{"compound": "Hf2Si", "space_group": "I4/mcm, No. 140", "system": "hafnium vacancy defect", "method": "RPBE + dilute-defect thermodynamics", "remark": "the same calculation in r2SCAN missed its lab check on diffusion in compounds", "apparent defect formation energy at 300 °C, stoichiometric composition [eV]": 3.63, "apparent defect formation energy at 300 °C, 0.2 at.% excess Hf [eV]": 4.84, "apparent defect formation energy at 300 °C, 0.2 at.% excess Si [eV]": 2.81}